Calculations on Pa3BrO8 [C2/m] with r2SCAN+rVV10 yield a mass per unit volume of 8.15 g cm⁻³, a decomposition energy ΔEd (compound minus competing phases) of 133 meV atom⁻¹ and a crystal binding energy relative to isolated atoms of 7.01 eV/atom. Calculations on Hf2CsSb2N [P4/mmm] with r2SCAN yield a mass per unit volume of 7.32 g cm⁻³, a decomposition energy ΔEd (compound minus competing phases) of 59 meV atom⁻¹, a crystal binding energy relative to isolated atoms of 4.88 eV/atom and a DOS at EF of 0.23 per eV per atom. Calculations on PbSc3B5 [P-6m2] with r2SCAN yield a mass per unit volume of 5.77 g cm⁻³, a crystal binding energy relative to isolated atoms of 5.85 eV/atom and a DOS at EF of 0.36 per eV per atom. Calculations on V9Hg2B16 [P-6m2] with r2SCAN yield a mass per unit volume of 7.02 g cm⁻³, a decomposition energy ΔEd (compound minus competing phases) of 67 meV atom⁻¹, a crystal binding energy relative to isolated atoms of 5.94 eV/atom and a DOS at EF of 0.45 per eV per atom. With r2SCAN+D4, we obtain for LaSiC6 [P-1] a mass per unit volume of 4.05 g cm⁻³, a decomposition energy ΔEd (compound minus competing phases) of 9 meV atom⁻¹ and a DOS at EF of 0.19 per eV per atom. With r2SCAN+rVV10, we obtain for In7Te8Cl5 [P1] a mass per unit volume of 4.96 g cm⁻³, a decomposition energy ΔEd (compound minus competing phases) of 90 meV atom⁻¹ and a crystal binding energy relative to isolated atoms of 2.93 eV/atom. Calculations on CoZrP [P-62m] with r2SCAN yield a mass per unit volume of 7.16 g cm⁻³, a decomposition energy ΔEd (compound minus competing phases) of 93 meV atom⁻¹, a crystal binding energy relative to isolated atoms of 5.65 eV/atom and a DOS at EF of 0.32 per eV per atom. Calculations on Tl9GaTi3O12 [Pm] with r2SCAN yield a mass per unit volume of 7.70 g cm⁻³ and a crystal binding energy relative to isolated atoms of 4.59 eV/atom. With r2SCAN+rVV10, we obtain for GeI2 [P63/m] a mass per unit volume of 3.30 g cm⁻³, a decomposition energy ΔEd (compound minus competing phases) of 98 meV atom⁻¹ and a crystal binding energy relative to isolated atoms of 2.53 eV/atom. Measurements on GeI2 (P-3m1) find a cohesive energy of 2.31 eV per atom (heats of formation). With r2SCAN, we obtain for WYO4 [P2/c] a mass per unit volume of 7.66 g cm⁻³, a decomposition energy ΔEd (compound minus competing phases) of 65 meV atom⁻¹ and a crystal binding energy relative to isolated atoms of 6.86 eV/atom. Calculations on Li17Zn15N16 [Cmm2] with r2SCAN yield a mass per unit volume of 4.80 g cm⁻³, a decomposition energy ΔEd (compound minus competing phases) of 8 meV atom⁻¹, a crystal binding energy relative to isolated atoms of 3.00 eV/atom and a DOS at EF of 0.14 per eV per atom. With vdW-DF3-opt2, we obtain for ordered Ba2Zr0.75Ti0.25SeS3 [Cmmm] a mass per unit volume of 4.59 g cm⁻³ and a decomposition energy ΔEd (compound minus competing phases) of 11 meV atom⁻¹.